Calculations on an In atom (bonded to 5 O; 2.54 Å from the defect) at interstitial H (charge -1; as a hydroxyl; nearest metals In at 2.4 Å, In at 2.5 Å, In at 2.9 Å, Ga at 2.9 Å and Ga at 3.3 Å) in amorphous In-Ga-Zn oxide (In:Ga:Zn = 3:1:1) with LAK on r2SCAN geometries (remark: such values missed their lab check, which had only other elements; a learned potential made the glass; metals trap two of the electrons, and in HSE06 such forms are almost never as stable as charge +1) yield a quadrupole coupling C_Q of ¹¹⁵In of 401 MHz.
Calculations on a vacancy of O in cubic Sc2O3 in Ia-3 (in its lowest form at each charge) with HSE06 (remark: the supercell may bias an open shell's anisotropy; not checked against measurements) yield a transition level above the valence band top at a hydrostatic volume change of -1.5% (+2/+1) of 3.408 eV, a transition level above the valence band top at a hydrostatic volume change of +1.5% (+2/+1) of 3.494 eV, a transition level above the valence band top at -2% biaxial strain in the (001) plane in the most favourable orientation (+2/+1) of 3.341 eV, a transition level above the valence band top at +2% biaxial strain in the (001) plane in the most favourable orientation (+2/+1) of 3.440 eV, a transition level above the valence band top at -1% strain under uniaxial stress along [110] in the most favourable orientation (+2/+1) of 3.442 eV and a transition level above the valence band top at +1% strain under uniaxial stress along [110] in the most favourable orientation (+2/+1) of 3.461 eV.
Calculations on gaseous In(OH)⁺ (doublet, cation of: hydroxoindium) with ωB97X-D3(BJ) yield a In-O distance of 1.992 Å.
With r2SCAN-D4//PBE0-D3(BJ), we obtain for the gas-phase reaction SiBr4 + H2S → SiBr3(SH) + HBr (remark: not checked against measurements) a reaction enthalpy at 298 K of 24.3 kJ/mol.
With r2SCAN ΔSCF, we obtain for an O atom (of a hydroxyl; neighbours Zn at 2.12 Å (which has 3 O), In at 2.18 Å (5 O), In at 2.32 Å (5 O); H at 0.967 Å; 0.97 Å from the defect) at interstitial H (charge -1; as a hydroxyl; nearest metals In at 2.5 Å, Zn at 2.6 Å, In at 2.8 Å, Zn at 2.8 Å and Zn at 2.8 Å) in amorphous InGaZnO4 of low density (4.75 g/cm³) (remark: a learned potential made the glass; metals trap two of the electrons, and in HSE06 such forms are almost never as stable as charge +1; includes a lasting rearrangement of the glass; without the cell's charged background, about 0.2 eV higher per unit of positive charge) a core-level O 1s binding-energy shift (relative to its element's mean in the defect-free film) of 1.45 eV.
Calculations on the gas-phase ligand exchange Pt(acac)2 + Al(CH3)3 → Pt(acac)(CH3) + Al(acac)(CH3)2 (acac: acetylacetonate) with r2SCAN-D4//ωB97X-D3(BJ) (remark: not checked against measurements; DFT didn't confirm the whole path; part of the path wasn't followed, so the barrier may be higher) yield a transition-state enthalpy at 298 K (relative to the separated reactants, singlet path) of -18.0 kJ/mol.
With r2SCAN ΔSCF on HSE06 geometries, we obtain for an O atom (bonded to 1 Al at 1.76 Å and 3 Hf at 1.98 to 2.77 Å; 2.2 Å from the defect's centre; 0.3 Å into the amorphous HfO2 from the interface) at an O vacancy (charge 0; 0.5 Å into the amorphous Al2O3 from the interface) in a stack of all-amorphous HfO₂-on-Al₂O₃ stack (remark: atoms' shifts narrowly missed their lab check; one small model of the interface) a core-level O 1s binding-energy shift (relative to the mean line inside the amorphous HfO2 without the defect) of 0.57 eV.
Calculations on the clean TaC(100) surface with an adsorbed Mo_5 cluster (non-reacted adsorption configuration) with PBEsol (remark: the same calculation in r2SCAN+rVV10 missed its lab check) yield an energy of the heaped or upright form less the flat-lying form of -0.16 eV.
Calculations on GaAs (F-43m) with Se replacing 3.7% of the As atoms (8.1×10²⁰ cm⁻³) (periodic dopants in the neutral charge state, lattice vectors of the r2SCAN-relaxed undoped host, spin-orbit effects omitted) with HSE06 on r2SCAN geometries (remark: not checked against measurements) yield a number of free electrons per dopant of 1 and a theoretical band gap of the undoped host of 1.318 eV.
With r²SCAN, we obtain for W substituting for Si at the (110) twin boundary in MnP-type NiSi (one solute atom per 0.68 nm²) (remark: not checked against measurements; the fracture surfaces are metastable) a Rice-Wang change in the work of separation per solute atom (negative if embrittling) (solute left where the cleavage finds it) of 0.64 eV, a change in the work of separation per area (solute left where the cleavage finds it) of 0.15 J/m² and a free-surface segregation energy from a substitutional site in bulk NiSi (negative if bound) (solute left where the cleavage finds it) of -0.76 eV.
Calculations on NH₂ adsorbed on the (0001) face of ruthenium with an existing adlayer of 2.5 acac/nm² (1.59 nm² cell, acac: acetylacetonate) with r2SCAN+rVV10//rev-vdW-DF2 (remark: the same calculation in rev-vdW-DF2 missed its lab check on clean surfaces; the clean surface's cell may differ in width) yield a change in adsorption energy from the clean surface (positive if weaker) of -0.07 eV.
With RPBE + defect scattering theory, we obtain for an Ar-on-Co substitution in CoSi₂ in Fm3̄m (remark: not checked against measurements) a residual resistivity in the dilute limit of 20.4 μΩ cm per at.%.
With r2SCAN-D4//PBE0-D3(BJ), we obtain for the gas-phase reaction CF2CCHC(CF2)OH → CF2CCCCF2 + H2O (remark: not checked against measurements) a reaction enthalpy at 298 K of 112.6 kJ/mol.
With r²SCAN, we obtain for an extra Ca atom in amorphous SiOₓ with x = 1.5 (charge +2, mean over cells' lowest sites) (remark: the glass is a bond-switching model) a net spin moment of 0 μB.
With HSE06-D3(BJ)//r2SCAN+rVV10, we obtain for the reaction Ge2H6(g) → GeH3* + GeH3* (dissociative adsorption; GeH3 goes to the Ge atom and GeH3 to the Si atom) at the two atoms of one dimer (bare Si and bare Ge) on H-terminated Si₀.₇₅Ge₀.₂₅(001)-(2×1) apart from the reaction site, pseudomorphically strained to Si (−1.0%) (in-plane supercell area 2.36 nm²) (remark: not checked against measurements; one random arrangement of the alloy) an adsorption energy before reaction (negative if bound) of -0.78 eV and a reaction energy (from the separated reactants to the product, at the best site found) of -2.61 eV.
With r2SCAN+rVV10, we obtain for Hf₀.₅Zr₀.₅O₂:Si (polar orthorhombic, Pca2_1) with Si on 6.25% of cation sites and 3.12% of O sites vacant, the vacancies uncompensated (stress-free, single Hf₁₅Zr₁₅Si₂O₆₂ special quasirandom structure, collective polarization reversal through the nonpolar tetragonal intermediate) (remark: this method missed its lab check; the polar phase is strongly distorted; real films switch at far lower fields) an intrinsic coercive field from the path's steepest slope (forward) of 14.8 MV/cm and an intrinsic coercive field from the path's steepest slope (backward) of 5.9 MV/cm.
Calculations on electron-impact cracking of SiCl₂I gas to SiClI⁺ + Cl + 2e⁻ with CCSD(T)//ωB97X-D3(BJ) (remark: not checked against measurements) yield a thermochemical threshold energy at 0 K of 11.93 eV.
Calculations on decomposition of adsorbed CCHCHCHCC to adsorbed CCHCHCHC and adsorbed atomic carbon on the Rh(111) surface with RPBE//rev-vdW-DF2 (remark: not checked against measurements) yield a reaction energy (each species adsorbed separately) of -0.06 eV.
With HSE06 on r2SCAN+rVV10 geometries, we obtain for an antiparallel bilayer of SnSe2 in AbC AcB stacking (sites lettered from the bottom, anions in capitals) (remark: not checked against measurements) a theoretical band gap of 1.32 eV.
With r²SCAN, we obtain for near-interfacial V_O defect with one S atom added, a-Al₂O₃ on a-InGaZnO₄ (within non-crystalline Al₂O₃, 0.6 Å from interface no. 1) (remark: one site in one model; a lower structure may be missing; includes a wider rearrangement of the stack; its depth differs with its charge; not checked against measurements) a binding energy (positive if bound) relative to a free S atom (Fermi level at the VBM of amorphous InGaZnO4) of 2.81 eV and a binding energy (positive if bound) relative to a free S atom (Fermi level at mid-gap of amorphous InGaZnO4) of 1.30 eV.
With HISS, we obtain for a normal Si-Si bond near the interface between SiO₂ and Si₀.₇₅Ge₀.₂₅(001) strained to the Si lattice constant (1.6 Å into the Si0.75Ge0.25 from interface 1, total charge 0, reaction: Si-Si + NH3 → Si-NH2 + H-Si) (remark: one path at one site in one model; the bonds that change differ from those named; the start differs between HSE06 and r2SCAN; not checked against measurements) an energy of the initial state relative to the neutral site alone and NH3 in the gas of 0.36 eV.
Calculations on the reaction CHC* → CH* + C* on Al-terminated RuAl(100) with rev-vdW-DF2 (remark: not checked against measurements) yield a reaction energy (each species adsorbed separately) of 0.90 eV.
With r²SCAN, we obtain for a freestanding NW (wire axis ∥ [111], D = 1.73 nm) of Nb in Im3̄m (37-atom repeat unit, axial transport at 300 K) (remark: not checked against measurements; magnetic here, unlike the bulk, perhaps spuriously; functionals differ widely on its moments; its moments gain little, and may vanish with more k-points; another spin state competes; the k-mesh may miscount a channel) a ballistic conductance of 25.0 G₀, a ballistic conductance per cross-sectional area of 0.823 ×10¹⁵ S/m², a ratio to the bulk's ballistic conductance per area of 0.445, a ratio to the bulk's conductivity (at the same constant relaxation time) of 0.242 and a share of the ballistic conductance in the better-conducting spin channel of 50 %.
Calculations on a Zr-on-Sn substitution in rutile SnO₂ in P4₂/mnm with r²SCAN (remark: this charge state isn't settled) yield a distance from the Zr atom to its nearest neighbour, O (charge +1) of 1.99 Å and a displacement of the Zr atom from the lattice site (charge +1) of 0.22 Å.
Calculations on an isolated Cr⁰–Rb⁰ atom pair (lowest state found, head-on (180° c.m. scattering), c.m. energies) with scalar-relativistic r2SCAN (remark: not checked against measurements) yield a distance of closest approach (at 1 eV) of 2.266 Å, a distance of closest approach (at 3 eV) of 1.968 Å, a distance of closest approach (at 10 eV) of 1.635 Å, a distance of closest approach (at 30 eV) of 1.346 Å, a distance of closest approach (at 100 eV) of 1.048 Å and a distance of closest approach (at 300 eV) of 0.808 Å.
With r2SCAN+rVV10, we obtain for AlN(10-10), with one OH on each top Al and one H on each top N, after adsorbing 4.3 HF per nm² (0.93 nm² slab cell) (remark: a rebuilt layer, which a real surface needn't reach; the starting surface has a lower form) a mean Bader charge before the modification (lifted surface N bonded to 1 H of the added atoms) of -2.09 e, a mean Bader charge after the modification (lifted surface N bonded to 1 H of the added atoms) of -1.29 e, a mean length of the intact back bonds to Al before the modification (lifted surface N bonded to 1 H of the added atoms) of 1.897 Å and a mean length of the intact back bonds to Al after the modification (lifted surface N bonded to 1 H of the added atoms) of 1.909 Å.
With rev-vdW-DF2, we obtain for silicon atom replacing molybdenum in a free-standing 2H-MoSe₂ monolayer (remark: a lower bound, as the guest's own compounds aren't counted; not checked against measurements) a formation energy when neutral (Mo-rich, with Si from diamond-structure Si) of 3.72 eV and a formation energy when neutral (Se-rich, with Si from diamond-structure Si) of 1.87 eV.
With r²SCAN, we obtain for a Zn atom (bonded to 4 O; 3.45 Å from the defect) at interstitial H (charge -1; as a hydroxyl; nearest metals Ga at 2.4 Å, In at 2.6 Å, In at 2.7 Å, In at 3.2 Å and In at 3.2 Å) in amorphous In-Ga-Zn oxide (In:Ga:Zn = 2:2:1) (remark: not checked against measurements; a learned potential made the glass; metals trap two of the electrons, and in HSE06 such forms are almost never as stable as charge +1; includes a lasting rearrangement of the glass; without the cell's charged background, about 0.2 eV higher per unit of positive charge; with the core hole its sign may differ) an initial-state Zn 1s binding-energy shift (relative to its element's mean in the defect-free film) of -0.12 eV and an initial-state Zn 1s binding-energy shift (relative to the same atom without the defect) of 0.08 eV.
Calculations on [In(HP₂O₇)(OH)(H₂O)₃]− in water (octahedral, singlet, ligand bound by 2 phosphoryl O, protonated at phosphoryl O; ligand, in any protonation state: pyrophosphate) with ωB97M-V/SMD//B3LYP-D4 with 12 explicit outer waters yield a total intrinsic atomic orbital charge on the outer waters of -0.03 e.
With B3LYP-D4/C-PCM with no outer waters, we obtain for the [CdF₄]²⁻ anion in water (tetrahedral configuration, multiplicity 1) a zero-point energy of 10.7 kJ/mol, a harmonic wavenumber of the symmetric stretch of the bonds to Cd of 386 cm-1 and a coordination number of Cd of 4.
With LDA, we obtain for anatase TiO2 with 2 In for Ti and 2 Cl for O in 8 formula units (lowest arrangement found, stress-free, space group Cm, the ideal anatase cell's axes a ≤ b) (remark: the same calculation in r2SCAN+rVV10 missed its lab check; the anatase cell is probably only metastable) a soft-mode frequency along a of 46 cm-1, a soft-mode frequency along b of 62 cm-1, a soft-mode frequency along c of 359 cm-1, a soft-mode share of the ionic permittivity along a of 0.13, a soft-mode share of the ionic permittivity along b of 0.21 and a soft-mode share of the ionic permittivity along c of 0.37.
With PBE0-D3(BJ)//ωB97X-D3(BJ), we obtain for the gas-phase ion-pair formation e⁻ + Mo(CO)(PMe3) → Mo(PMe3)⁻ + CO⁺ + e⁻ (remark: not checked against measurements) a thermochemical threshold energy at 0 K of 15.69 eV.